DFT results

HSE06 predicts that Mg<sub>3</sub>BN<sub>3</sub> (magnesium boron nitride) (P4/mmm) (biaxial ε<sub>∥</sub> = -0.8%, (001) plane) has a calculated energy gap of 1.4 eV. r2SCAN+SOC gives ScTiIr<sub>2</sub> (Cmmm) a calculated energy gap of 0.0 eV. HSE06+D3 predicts that TiSe<sub>2</sub>Br<sub>2</sub> (C2/m) (same cell size and shape as ZrSe<sub>2</sub>Br<sub>2</sub>) has a calculated energy gap of 1.8 eV. HISS predicts that ScAlNAs (R3m) (same cell size and shape as GaAlNAs) (remark: doubtful) has a calculated energy gap of 0.5 eV. rVV10 predicts that MnPSe<sub>4</sub> (P-1) has a calculated energy gap of 0.0 eV. HSE12s gives Pd2PtAl3 (P4/mmm) a calculated energy gap of 0.0 eV. HSE06 predicts that A15 Mo<sub>3</sub>Sn (Pm-3n) (biaxial ε<sub>∥</sub> = -3%, (001) plane) has a calculated energy gap of 0.0 eV. BEEF-vdW predicts that SrAg<sub>2</sub>O<sub>2</sub> (I4<sub>1</sub>/amd) has a calculated energy gap of 1.5 eV. HSE06 gives ZrAgSn (I4mm) a calculated energy gap of 0.0 eV. PBEsol+SOC predicts that Zr<sub>2</sub>AlN<sub>3</sub> (Immm) has a calculated energy gap of 0.0 eV. ωB97X gives CaSe<sub>3</sub> (Aea2) (same cell size and shape as CaS<sub>3</sub>) (remark: doubtful) a calculated energy gap of 5.3 eV. PBEsol predicts that Hf<sub>3</sub>Co (P4/mmm) has a calculated energy gap of 0.0 eV. As measured, Ca2Nb2O7 (phase not stated) has a band gap of 4.3 eV (powder). HSE06 predicts that Ca<sub>2</sub>Nb<sub>2</sub>O<sub>7</sub> (calcium pyroniobate) (Cmc2<sub>1</sub>) has a calculated energy gap of 4.5 eV. r2SCAN+SOC gives Ag<sub>8</sub>Al (I4/mmm) (biaxial ε<sub>∥</sub> = -1.5%, (110) plane) a calculated energy gap of 0.0 eV. HSE06 gives orthorhombic CsSnBr3 (Pnma) a calculated energy gap of 3.2 eV. N12 gives NbSnSe<sub>2</sub> (P-6m2) a calculated energy gap of 0.0 eV.